Simulation summary

the MoHF4⁻ + F dissociation channel of electron attachment to an isolated MoHF5 molecule was studied in PBE0-D3(BJ)//ωB97X-D3(BJ) (remark: not checked against measurements), where its thermochemical threshold energy at 0 K equals 0.26 eV.
Within CCSD(T)//ωB97X-D3(BJ), the gas-phase dissociative ionization e⁻ + BCl2(NMe2) → BCl2 + NMe2⁺ + 2 e⁻ (remark: not checked against measurements; a ground state's spin is unsure; the ion is taken intact, though it has a lower isomer) is found to have a thermochemical threshold energy at 0 K of 14.34 eV.
Within ωB97M-V//ωB97X-D3(BJ), the reaction FeCl2(CO)4(g) + e⁻ → FeCl2(CO)3⁻(g) + CO(g) (remark: not checked against measurements) is found to have a thermochemical threshold energy at 0 K of -1.93 eV.
the gas-phase ion-pair formation e⁻ + WOBr3 → WOBr2⁺ + Br⁻ + e⁻ was studied in PBE0-D3(BJ)//ωB97X-D3(BJ) (remark: not checked against measurements), where its thermochemical threshold energy at 0 K equals 8.44 eV.
the gas-phase ion-pair formation e⁻ + TeMe(SMe) → Te(SMe)⁻ + CH3⁺ + e⁻ was studied in B2GP-PLYP-D3(BJ)//ωB97X-D3(BJ) (remark: not checked against measurements), where its thermochemical threshold energy at 0 K equals 9.97 eV.
Within B2GP-PLYP-D3(BJ)//ωB97X-D3(BJ), the gas-phase ion-pair formation e⁻ + TiMe4 → TiMe3⁺ + CH3⁻ + e⁻ (remark: not checked against measurements) is found to have a thermochemical threshold energy at 0 K of 9.63 eV.
the gas-phase dissociative ionization e⁻ + Hf(NH2)2(NMe2)2 → Hf(NH2)(NMe2)2⁺ + NH2 + 2 e⁻ was studied in PBE0-D3(BJ)//ωB97X-D3(BJ) (remark: not checked against measurements), where its thermochemical threshold energy at 0 K equals 9.85 eV.
Within r2SCAN-D4//ωB97X-D3(BJ), the ionizing collision of an electron with a free NbI molecule yielding Nb + I⁺ + 2e (remark: not checked against measurements; includes a large, rough spin-orbit shift) is found to have a thermochemical threshold energy at 0 K of 13.55 eV.
Within PBE0-D3(BJ)//ωB97X-D3(BJ), the gas-phase dissociative ionization e⁻ + CuCp(CNMe) → Cu(CNMe) + Cp⁺ + 2 e⁻ (CNMe: methyl isocyanide) (remark: not checked against measurements) is found to have a thermochemical threshold energy at 0 K of 11.91 eV.
the gas-phase dissociative electron attachment e⁻ + CuCl(C2Me2) → Cu(C2Me2) + Cl⁻ (C2Me2: 2-butyne) was studied in PBE0-D3(BJ)//ωB97X-D3(BJ) (remark: not checked against measurements), where its thermochemical threshold energy at 0 K equals 1.48 eV.
the gas-phase dissociative electron attachment e⁻ + IrO2Br2 → IrO2Br⁻ + Br was studied in r2SCAN-D4//ωB97X-D3(BJ) (remark: not checked against measurements), where its thermochemical threshold energy at 0 K equals -1.23 eV.
the gas-phase dissociative ionization e⁻ + TeMe(NCO) → Te(NCO) + CH3⁺ + 2 e⁻ was studied in CCSD(T)//ωB97X-D3(BJ) (remark: not checked against measurements), where its thermochemical threshold energy at 0 K equals 12.04 eV.
the gas-phase dissociative ionization e⁻ + ScCl2(OMe) → ScCl2⁺ + OCH3 + 2 e⁻ was studied in CCSD(T)//ωB97X-D3(BJ) (remark: not checked against measurements), where its thermochemical threshold energy at 0 K equals 12.43 eV.
the reaction CF3CF=CH2(g) + e⁻ → CH2CFCF2⁺(g) + F⁻(g) + e⁻ (parent molecule: 2,3,3,3-tetrafluoropropene) was studied in PBE0-D3(BJ)//ωB97X-D3(BJ) (remark: not checked against measurements), where its thermochemical threshold energy at 0 K equals 9.67 eV.
the reaction TiCl4(OH2)(g) + e⁻ → TiCl4⁻(g) + H2O(g) was studied in PBE0-D3(BJ)//ωB97X-D3(BJ) (remark: not checked against measurements), where its thermochemical threshold energy at 0 K equals -2.54 eV.
Within PBE0-D3(BJ)//ωB97X-D3(BJ), the gas-phase dissociative electron attachment e⁻ + ScCl3(CO) → ScCl2(CO)⁻ + Cl (remark: not checked against measurements; a ground state's spin is unsure) is found to have a thermochemical threshold energy at 0 K of 3.13 eV.